With HSE06 with independent particles, at long wavelengths, we obtain for Mg2CaBa2As2F4 (space group No. 139) (wavelength: 193) a HSE06 independent-particle refractive index in the long-wavelength limit of 2.22 and a HSE06 independent-particle birefringence in the long-wavelength limit of 0.060.
With HSE06 with independent particles, at long wavelengths, we obtain for SrTiO3 (strontium titanate) (space group No. 167) (wavelength: 193) a HSE06 independent-particle refractive index in the long-wavelength limit of 2.16 and a HSE06 independent-particle birefringence in the long-wavelength limit of 0.002. As measured, SrTiO3 (cubic perovskite, Pm-3m) has a refractive index of 2.38 (single crystal, n0). As measured, SrTiO3 (phase not stated) has a size of the birefringence of 0.001 (single crystal, 99% 18O-substituted, ferroelectric, approximate low-temperature maximum, zero field, rotating analyzer).
With HSE06 with independent particles, at long wavelengths, we obtain for BeCu2Ge2Si3As8 (space group No. 81) (wavelength: 193) a HSE06 independent-particle refractive index in the long-wavelength limit of 3.48 and a HSE06 independent-particle birefringence in the long-wavelength limit of 0.076.
With HSE06 with independent particles, at long wavelengths, we obtain for PbSc2S4 (space group Pnma) (wavelength: 193) a HSE06 independent-particle refractive index in the long-wavelength limit of 2.75 and a HSE06 independent-particle birefringence in the long-wavelength limit of 0.030.
With HSE06 with independent particles, at long wavelengths, we obtain for TeO3 (space group R-3c) (wavelength: 193) a HSE06 independent-particle refractive index in the long-wavelength limit of 1.98 and a HSE06 independent-particle birefringence in the long-wavelength limit of 0.012.
Calculations on CuGe3SbSe5 (space group P3m1) (wavelength: 248) with HSE06 with independent particles, at long wavelengths yield a HSE06 independent-particle refractive index in the long-wavelength limit of 4.87 and a HSE06 independent-particle birefringence in the long-wavelength limit of 0.382.
With HSE06 with independent particles, at long wavelengths, we obtain for TeO2 (tellurium dioxide) (space group No. 225) (wavelength: 193) a HSE06 independent-particle refractive index in the long-wavelength limit of 2.73 and a HSE06 independent-particle birefringence in the long-wavelength limit of 0.000. In the lab, TeO2 (P41212) shows a refractive index of 2.26 (at 633 nm). In the lab, TeO2 (tellurite, Pbca) shows a size of the birefringence of 0.35 (single crystal, at 671 nm).
Calculations on FeF4 (iron tetrafluoride) (space group No. 109) (wavelength: 193) with HSE06 with independent particles, at long wavelengths yield a HSE06 independent-particle refractive index in the long-wavelength limit of 1.72 and a HSE06 independent-particle birefringence in the long-wavelength limit of 0.111.
With HSE06 with independent particles, at long wavelengths, we obtain for LiBiS2 (space group R-3m) (wavelength: 248) a HSE06 independent-particle refractive index in the long-wavelength limit of 2.97 and a HSE06 independent-particle birefringence in the long-wavelength limit of 0.116.
Calculations on spinel Rh2MgO4 (space group No. 227) (wavelength: 193) with HSE06 with independent particles, at long wavelengths yield a HSE06 independent-particle refractive index in the long-wavelength limit of 2.23 and a HSE06 independent-particle birefringence in the long-wavelength limit of 0.000.
With HSE06 with independent particles, at long wavelengths, we obtain for MoIn3F6 (space group No. 225) (wavelength: 193) a HSE06 independent-particle refractive index in the long-wavelength limit of 2.00 and a HSE06 independent-particle birefringence in the long-wavelength limit of 0.000.
Calculations on NbBi3O7 (space group No. 20) (wavelength: 193) with HSE06 with independent particles, at long wavelengths yield a HSE06 independent-particle refractive index in the long-wavelength limit of 2.36 and a HSE06 independent-particle birefringence in the long-wavelength limit of 0.040.
With HSE06 with independent particles, at long wavelengths, we obtain for LuYB2O6 (space group No. 148) (wavelength: 589) a HSE06 independent-particle refractive index in the long-wavelength limit of 1.73 and a HSE06 independent-particle birefringence in the long-wavelength limit of 0.049.
With HSE06 with independent particles, at long wavelengths, we obtain for GaPt2SbS2 (space group No. 4) (wavelength: 248) a HSE06 independent-particle refractive index in the long-wavelength limit of 3.86 and a HSE06 independent-particle birefringence in the long-wavelength limit of 0.157.
With HSE06 with independent particles, at long wavelengths, we obtain for Ca2La3Nb3O14 (space group P1) (wavelength: 193) a HSE06 independent-particle refractive index in the long-wavelength limit of 2.03 and a HSE06 independent-particle birefringence in the long-wavelength limit of 0.052.
With HSE06 with independent particles, at long wavelengths, we obtain for LaAuO2 (space group R-3m) (wavelength: 193) a HSE06 independent-particle refractive index in the long-wavelength limit of 2.09 and a HSE06 independent-particle birefringence in the long-wavelength limit of 0.051.